Simulation summary

## SnTe3 in P4/mmm, no. 123
revTPSS results
calculated electronic band gap: 0.0 eV

## SnGa5Ba5 in P-6m2, no. 187, (0001) biaxial strain, ε = +1.2%
DFT-PBEsol results
near-Fermi-level density of states (DOS, window half-width ≈ 0.4 eV): 0.429 states/eV per atom
elastic strain energy: 1.189 meV/atom
⟨σ_∥⟩ (tension positive): 0.712 GPa